Calculated properties

Crystal  Symmetry  Theory  Formation energy from the elements [eV/atom]
orthorhombic YNbO$_{4}$  Cmc2$_{1}$, No. 36  MACE-MPA-0 (machine-learned potential)  -3.17